DFT results

Crystal & System & Functional & Result \\
\hline
monoclinic Ga2O3 & Ca-vacancy pair (Ca_Ga–V_O), charge +2, spin 1/2, on the Ga site with 4 O at a mean 1.84 Å and the O site with 3 Ga at a mean 1.91 Å, about C1 symmetry, nucleus: Ga with 4 O at 1.82 to 1.85 Å, 3.33 Å from the atom with the most spin & PBEsol on HSE06 geometries & quadrupole coupling eQVzz/h of ⁶⁹Ga 17.3 MHz; net spin on the atom (in its Voronoi cell) -0.001 electrons \\
α-GaN & Mn-Li pair (Mn_Ga–Li_i), charge 0, spin 5/2, about Cs symmetry, nucleus: Ga with 4 N at 1.92 to 1.96 Å, 3.18 Å from the atom with the most spin, mean of 2 alike & HSE & quadrupole coupling eQVzz/h of ⁶⁹Ga -9.93 MHz; field-gradient asymmetry η 0.43; net spin on the atom (in its Voronoi cell) 0.009 electrons; net s spin on the atom (in its PAW sphere) 0.002 electrons; net p spin on the atom (in its PAW sphere) 0.002 electrons; net d spin on the atom (in its PAW sphere) 0.003 electrons \\